V<sub>2</sub>FeCo<sub>3</sub> (space group #5), +1.5% biaxial strain parallel to (001) / PET-OMat-S (machine-learned potential) / strain energy 5.648 meV per atom / avg. in-plane stress (+ = tension) 5.113 GPa
Ru2CoPt4Cu (space group P4/mmm), -0.5% biaxial strain in the (001) plane / PET-OMat-S (machine-learned potential) / strain energy 0.733 meV per atom / avg. in-plane stress (+ = tension) -1.679 GPa
C<sub>20</sub>H<sub>16</sub>Br<sub>2</sub> (space group #2), +0.75% biaxial strain parallel to (001) / r2SCAN+D3(BJ) / strain energy 0.025 meV per atom / avg. in-plane stress (+ = tension) 0.132 GPa
TiMoSe<sub>2</sub>Te<sub>2</sub> (space group #156), (0001) plane strained biaxially by +2.4%, remaining dimensions unchanged / r2SCAN+rVV10 / strain energy 13.21 meV per atom / avg. in-plane stress (+ = tension) 3.659 GPa
PdTeI<sub>2</sub> (space group #11), under +2.25% shear between [100] and [010] / LDA / strain energy 0.922 meV per atom / shear stress component 0.453 GPa
magnesium silicide (Mg<sub>2</sub>Si) (space group #225), +2.4% uniaxial deformation along [111], cell otherwise fixed / optB88-vdW / strain energy 4.209 meV per atom / σ (uniaxial, tension positive) 2.579 GPa
Cu<sub>3</sub>Al (space group #194), -2.25% biaxial strain parallel to (10-10) / r2SCAN (remark: doubtful) / strain energy 9.953 meV per atom
AlGaS<sub>2</sub>Te (space group #25), under +3% shear between [100] and [001] / SevenNet-l3i5+D3(BJ) (machine-learned potential) / strain energy 1.317 meV per atom / shear stress component 0.564 GPa
Ta7Mo (space group I4/mmm), +1% biaxial strain in the (001) plane / TM (remark: doubtful) / strain energy 2.495 meV per atom
LuCuO<sub>2</sub> (space group #166), uniaxial strain ε = -2.4% along [1-100] / r2SCAN / strain energy 4.694 meV per atom / σ (uniaxial, tension positive) -3.875 GPa
Mn<sub>3</sub>Pt<sub>4</sub>Ni (space group #65), uniaxial strain ε = +1.2% along [100] / MACE-MPA-0 (machine-learned potential) / strain energy 0.659 meV per atom / σ (uniaxial, tension positive) 1.183 GPa
rock-salt cadmium sulphide, +2.4% biaxial strain parallel to (111) / PET-MAD-S 1.6 (machine-learned potential) / strain energy 9.576 meV per atom / avg. in-plane stress (+ = tension) 3.075 GPa
HfZr<sub>2</sub>Ag (space group #123), -1% biaxial strain parallel to (110) / PET-MAD-S 1.6 (machine-learned potential) / strain energy 1.472 meV per atom / avg. in-plane stress (+ = tension) -1.055 GPa
Fe₂S₂SeTe (space group Pm), (100) in-plane biaxial strain of +3% / MACE-MPA-0 (machine-learned potential) / strain energy 14.54 meV per atom / avg. in-plane stress (+ = tension) 4.584 GPa
CrAu2 (space group I4/mmm), +2.4% uniaxial strain along [001], other dimensions held / MACE-MPA-0 (machine-learned potential) / strain energy 5.441 meV per atom / σ (uniaxial, tension positive) 3.898 GPa
Sr<sub>3</sub>Ca<sub>3</sub>HfO<sub>8</sub> (space group #12), uniaxial strain ε = -1% along [001] / r2SCAN / strain energy 0.868 meV per atom / σ (uniaxial, tension positive) -1.587 GPa
CsBe<sub>4</sub>As<sub>3</sub> (space group #123), +3% uniaxial deformation along [001], cell otherwise fixed / PET-MAD-S 1.6 (machine-learned potential) / strain energy 3.812 meV per atom / σ (uniaxial, tension positive) 2.131 GPa
Ge3SnSe2Te2 (space group P4mm), +1.6% uniaxial strain along [110], other dimensions held / mBEEF / strain energy 2.696 meV per atom / σ (uniaxial, tension positive) 1.991 GPa
Ti<sub>6</sub>Al<sub>3</sub>C<sub>2</sub>N (space group #182), (0001) plane strained biaxially by +1.5%, remaining dimensions unchanged / PET-OMat-S (machine-learned potential) / strain energy 6.399 meV per atom / avg. in-plane stress (+ = tension) 4.832 GPa
Gd2S3-type yttria, (001) plane strained biaxially by +1.6%, remaining dimensions unchanged / PBEsol / strain energy 7.390 meV per atom / avg. in-plane stress (+ = tension) 5.949 GPa
ZrMo<sub>3</sub>S<sub>8</sub> (space group #44), (010) plane strained biaxially by +2%, remaining dimensions unchanged / GFN1-xTB (tight binding) (remark: doubtful: it relaxed to a cell whose proportions differ from the given one's by over 8%) / strain energy 8.182 meV per atom / avg. in-plane stress (+ = tension) 3.362 GPa
Rh<sub>4</sub>CuAl<sub>5</sub> (space group #123), -2.4% biaxial strain parallel to (001) / PET-OMat-S (machine-learned potential) / strain energy 11.52 meV per atom / avg. in-plane stress (+ = tension) -5.836 GPa
CoAg (space group #166), +0.8% biaxial strain parallel to (0001) / EAM (force field) / strain energy 1.497 meV per atom / avg. in-plane stress (+ = tension) 2.070 GPa
Ge<sub>6</sub>SnSi<sub>3</sub>C<sub>6</sub> (space group #6), (001) plane strained biaxially by +2%, remaining dimensions unchanged / HSE06 (remark: doubtful: two programs disagree under PBEsol) / strain energy 13.02 meV per atom